Ga2InP3 (I-4m2, No. 119) (-1.2% biaxial strain in the (001) plane) was studied in HSE06, where its theoretical smallest direct gap equals 2.112 eV, its energy relative to the unstrained cell equals 2.656 meV/atom and its mean in-plane stress, positive in tension equals -1.606 GPa. Within GW (G₀W₀@r2SCAN), AlB4N5 (I-4m2) (-2% uniaxial strain along [110]) is found to have a theoretical smallest direct gap of 5.297 eV. Within HSE06, Cd4S3Te (Cm, No. 8) (-1% uniaxial strain along [100]) is found to have a theoretical smallest direct gap of 1.326 eV, an energy relative to the unstrained cell of 0.412 meV/atom and a uniaxial stress, positive in tension of -0.475 GPa. GeBi4Te7 (P-3m1) was studied in evGW0@PBEsol, where its theoretical smallest direct gap equals 0.769 eV. Experimentally, GeBi4Te7 (P-3m1) has a band gap of 0.21 eV (electrical resistivity). Within DD-r2SCANH, Al4InP3As2 (Imm2, No. 44) (-2.4% biaxial strain in the (001) plane) is found to have a theoretical smallest direct gap of 2.621 eV. Within HSE06, VTlBr6 (C2/m, No. 12) (remark: doubtful: it relaxed to a cell whose proportions differ from the given one's by over 8%) is found to have a theoretical smallest direct gap of 1.136 eV. Within evGW@r2SCAN, NbAl2LiO6 (R3, No. 146) is found to have a theoretical smallest direct gap of 6.595 eV. Within M05-2X, Be3ZnSe4 (P-43m) (+1% biaxial strain in the (110) plane) is found to have a theoretical smallest direct gap of 5.639 eV.